Computed values

Within r²SCAN, MgIr4Zn2Ge in P4/mmm is found to have an elastic constant (C11) of 375 GPa, an elastic constant (C12) of 135 GPa, an elastic constant (C13) of 156 GPa, an elastic constant (C33) of 321 GPa, an elastic constant (C44) of 114 GPa and an elastic constant (C66) of 93.7 GPa.
Within r2SCAN+rVV10, C12H7Cl2NO6 in Pc, #7 is found to have a mean Bader charge (C) of 0.54 e, a mean Bader charge (H) of 0.36 e, a mean Bader charge (O) of -1.21 e, a mean Bader charge (N) of -1.37 e and a mean Bader charge (Cl) of -0.22 e.